Calculated properties

Within DFT-r2SCAN, ZnCN2 (I-42d) (-1.5% uniaxial strain along [110]) is found to have a lowest Γ-point phonon frequency excluding acoustic modes (imaginary reported as negative) of 56.80 cm^-1, an average high-frequency dielectric constant of 3.487 and a zero-frequency electronic refractive index (directional average) of 1.867.
Within SevenNet-0 (machine-learned potential), ScSbSe (P4/nmm) is found to have a lowest Γ-point phonon frequency excluding acoustic modes (imaginary reported as negative) of 50.27 cm^-1.
Within DFT-r2SCAN, cubic HfPt₃B (Pm-3m) is found to have a lowest Γ-point phonon frequency excluding acoustic modes (imaginary reported as negative) of -114.5 cm^-1.
hexagonal Gd₂O₃ (ε_biax = -2.4% in the (10-10) plane) was studied in DFT-r2SCAN, where its lowest Γ-point phonon frequency excluding acoustic modes (imaginary reported as negative) equals 107.8 cm^-1.
trigonal ZrGe₂O₆ (P-31m) was studied in DFT-r2SCAN, where its lowest Γ-point phonon frequency excluding acoustic modes (imaginary reported as negative) equals 181.8 cm^-1, its isotropic average of the lattice thermal conductivity tensor at 300 K equals 18.11 W/(m K), its κL (⊥ c, 300 K) equals 18.84 W/(m K), its c-axis lattice thermal conductivity at 300 K equals 16.67 W/(m K) and its orientation-averaged phonon thermal conductivity at 300 K for isotopically pure material equals 18.58 W/(m K).
Within DFT-r2SCAN, triclinic BaAu₂SiTe₃Se (P1) (-0.8% [100] uniaxial strain) is found to have a lowest Γ-point phonon frequency excluding acoustic modes (imaginary reported as negative) of 20.56 cm^-1.
Within DFT-PBEsol, zinc-blende Si₀.₅Ge₀.₅ (+2.25% [110] uniaxial strain) is found to have a lowest Γ-point phonon frequency excluding acoustic modes (imaginary reported as negative) of 397.0 cm^-1.
orthorhombic Ti₃Zn₂In (Cmmm) was studied in DFT-r2SCAN, where its lowest Γ-point phonon frequency excluding acoustic modes (imaginary reported as negative) equals 127.8 cm^-1.
tetragonal Ir₂InCd (P4/mmm) was studied in DFT-r2SCAN, where its lowest Γ-point phonon frequency excluding acoustic modes (imaginary reported as negative) equals 104.7 cm^-1.
Within DFT-PBEsol, rhombohedral Mg₂Zn₂S₃Te (R3m) (ε_biax = +0.75% in the (0001) plane) is found to have a lowest Γ-point phonon frequency excluding acoustic modes (imaginary reported as negative) of 29.53 cm^-1.
Within HSE06+D3, tetragonal OF₂ (I4₁/amd) is found to have a lowest Γ-point phonon frequency excluding acoustic modes (imaginary reported as negative) of -31.50 cm^-1.
Within PET-OMAD-S (machine-learned potential), trigonal HfWSi₂C₄ (P3m1) is found to have a lowest Γ-point phonon frequency excluding acoustic modes (imaginary reported as negative) of 63.84 cm^-1.